DFT results

- Cs3O(NO2) (I4cm): r2SCAN electron effective mass 20.00 mₑ
- CoAu2(CN)8·8H2O (No. 2): r²SCAN+rVV10 electron effective mass 27.00 mₑ
- In3TlS5 (No. 12): r2SCAN electron effective mass 0.74 mₑ
- MnMg2GdH8 (No. 164): r2SCAN electron effective mass 0.60 mₑ
- C10H20N2O2 (No. 2): r²SCAN+rVV10 electron effective mass 21.00 mₑ
- RbCl3 (No. 62): r²SCAN+rVV10 electron effective mass 13.00 mₑ
- hexabromodisilane (No. 12): r²SCAN+rVV10 electron effective mass 1.00 mₑ
- Co2HAsO6 (No. 1): r²SCAN+U electron effective mass 25.00 mₑ
- C6H12Cl4N2O2Sn (No. 2): r²SCAN+rVV10 electron effective mass 3.80 mₑ
- NH6FeP2O6 (No. 186): r²SCAN+U+rVV10 electron effective mass 7.00 mₑ
- NaBaBSe3 (C2/m): r²SCAN+rVV10 electron effective mass 1.20 mₑ
- Ba4Gd2Cd3S10 (Cmc21): r²SCAN+rVV10 electron effective mass 0.56 mₑ
- potassium hexachloroniobate(IV) (No. 128): r²SCAN+rVV10 electron effective mass 3.00 mₑ
- C8H10N6O5 (No. 4): r²SCAN+rVV10 electron effective mass 22.00 mₑ
- Sn2OClF (No. 67): r2SCAN electron effective mass 0.36 mₑ
- VAlO3 (No. 11): r²SCAN+U electron effective mass 6.30 mₑ